DFT results

Formula & Space group & System & Functional & Remark & Smallest-magnitude principal value of the ¹¹⁹Sn hyperfine tensor [MHz] & Intermediate-magnitude principal component of the tin-119 hyperfine interaction [MHz] & Largest-magnitude principal value of the ¹¹⁹Sn hyperfine tensor [MHz] \\
\hline
rutile SnO2 & P42/mnm & In on Sn's site next to N on O's site, charge +3, spin 1/2, about C1 symmetry, nucleus: Sn with 6 O at 2.00 to 2.24 Å, 3.16 Å from the atom with the most spin & HSE06 & the isotropic part lacks core polarization & -177 & -178 & -228 \\